Calculated properties

* WCr2, (001) film, about 13 Å thick, with Mo for the outermost Cr: WC N(E) within ~0.2 eV of EF 0.763 states/eV per atom
* VTi₂Si₂Ge (010) (No. 65), 10.7 Å film: r2SCAN N(E) within ~0.2 eV of EF 0.563 states/eV per atom
* MnW₂Ti (No. 129): vdW-DF-C09 N(E) within ~0.2 eV of EF 0.564 states/eV per atom
* In₂Pd₄LaMg (No. 166): HSEsol N(E) within ~0.2 eV of EF 0.369 states/eV per atom
* HfNbS2Te2 (P2/m), sheet, 1 layer: r2SCAN+D3(BJ) N(E) within ~0.2 eV of EF 0.573 states/eV per atom
* Rh2Co4Pt (R3m), (11-20) surface, 5.2 Å film: PBEsol N(E) within ~0.2 eV of EF 1.267 states/eV per atom, spin polarisation of the electronic states near the Fermi level -37.79 %, maximum atom-resolved spin moment 1.999 μB
* Al₂Ni₂Y (No. 139): optPBE-vdW N(E) within ~0.2 eV of EF 0.830 states/eV per atom
* Sc₂S (101) (No. 129), 10.1 Å film: r2SCAN N(E) within ~0.2 eV of EF 0.902 states/eV per atom
* Y2SiSe (R-3m), (11-20) surface, 10.1 Å film: r2SCAN N(E) within ~0.2 eV of EF 0.517 states/eV per atom
* CuPdSr₂As₂ (112̄0) (No. 187), 6.3 Å film: PBEsol N(E) within ~0.2 eV of EF 0.798 states/eV per atom
* GaCuPdBa (112̄0) (No. 160), 8.7 Å film: HSE06 N(E) within ~0.2 eV of EF 0.554 states/eV per atom
* Bi₃InTe₄ (100) (No. 139), 16.0 Å film: HSE06 (remark: doubtful) N(E) within ~0.2 eV of EF 0.366 states/eV per atom
* Cu₆Ag (100) (No. 71), 6.6 Å film: r2SCAN (remark: doubtful) N(E) within ~0.2 eV of EF 0.275 states/eV per atom
* AuTi, thin (100)-oriented layer, about 14 Å thick, with Ag for the outermost Au: HSE06 N(E) within ~0.2 eV of EF 0.462 states/eV per atom, spin polarisation of the electronic states near the Fermi level 2.14 %, maximum atom-resolved spin moment 1.289 μB
* Pt₈Nb (001) (No. 139), 3.9 Å film: PBEsol N(E) within ~0.2 eV of EF 1.149 states/eV per atom
* ZnIr₂Sc₃ (110) (No. 123), 4.5 Å film: SG4 (remark: doubtful) N(E) within ~0.2 eV of EF 0.551 states/eV per atom